Task: estimate the r2SCAN+rVV10 result for one Y atom on free-standing graphene with a four-atom vacancy (one C plus its three nearest neighbours removed) whose 6 rim atoms each carry one H (at the top of the penetration barrier).
Answer: deformation energy of the sheet 1.25 eV

Q: What does r2SCAN+rVV10 give for wurtzite Al0.67Sc0.33N with Y on 16.7% of the cation sites (stress-free, one quasi-random Al24Sc16Y8N48 cell)?
A: The mean Born effective charge of N (perpendicular to c) is -2.89 e and the mean Born effective charge of N (along c) is -3.03 e.

Task: estimate the PBE0-D3(BJ) result for the gas-phase reaction PH2(OH) → PH + H2O.
Answer: magnitude of the transition state's imaginary frequency 1409 cm-1, P-H distance in the transition state (breaking bond) 1.623 Å, P-O distance in the transition state (breaking bond) 1.949 Å and O-H distance in the transition state (forming bond) 1.179 Å

Q: What does LDA give for the polar Pca2₁ phase of ZrO2 with 6.25 cat.% La and F on 3.12% of anion sites (zero external stress, random alloy modelled by one Zr30La2O62F2 SQS) (remark: not checked against measurements)?
A: The calculated band gap (counting any defect levels) is 3.86 eV.

Task: estimate the ωB97M-V//r2SCAN+rVV10 result for the reaction Al* + 3 F* + 2 HNMe2(g) → Al vacancy + AlF(NMe2)2(g) + 2 HF(g) at a top Al atom (originally bonded to 4 F and 2 O) on glassy AlOF (reconstructed surface, 1.39 nm² cell) (remark: r2SCAN+rVV10 missed its lab check on which materials etch; one site of one small amorphous model).
Answer: overall reaction energy per atom removed 7.35 eV

Q: What does ωB97M-V//ωB97X-D3(BJ) give for the product complex of the gas-phase silylation Mo(CH2CHCH2)Cp(CO)2 + SiH4 → Mo(SiH3)Cp(CO)2 + CH3CHCH2 (singlet) (remark: not checked against measurements)?
A: The enthalpy at 298 K relative to the separated reactants is -12.7 kJ/mol.

Q: What does r2SCAN-D4//ωB97X-D3(BJ) give for gaseous WHF5 (name: pentafluorohydridotungsten) (remark: not checked against measurements)?
A: The vertical ionization energy is 12.42 eV, the adiabatic ionization energy (the cation is rearranged) is 9.20 eV, the vertical electron affinity is 1.79 eV, the adiabatic electron affinity is 2.68 eV and the anion vertical detachment energy is 3.25 eV.

Q: What does HSE06 ΔSCF on r2SCAN geometries give for the O atom (of those within 4 Å) whose 1s level changes most at an O vacancy (charge 0) in amorphous InGaZnO4 of low density (5.53 g/cm³) (remark: not checked against measurements; a learned potential made the glass; some sites may ionize in a larger cell; some sites include a lasting rearrangement of the glass)?
A: The core-level O 1s binding-energy shift (relative to its element's mean in the defect-free film, mean over 31 sites) is -0.12 eV, the core-level O 1s binding-energy shift (relative to its element's mean in the defect-free film, lowest of 31 sites) is -1.20 eV, the core-level O 1s binding-energy shift (relative to its element's mean in the defect-free film, highest of 31 sites) is 1.27 eV, the scatter (1σ) of the core-level O 1s binding-energy shift (over 31 sites) is 0.58 eV, the core-level O 1s binding-energy shift (relative to its element's mean in the defect-free film, mean over the 5 sites where it's bonded to 2 Ga and 1 Zn) is 0.13 eV and the core-level O 1s binding-energy shift (relative to its element's mean in the defect-free film, mean over the 4 sites where it's bonded to 2 In and 1 Ga) is -0.31 eV.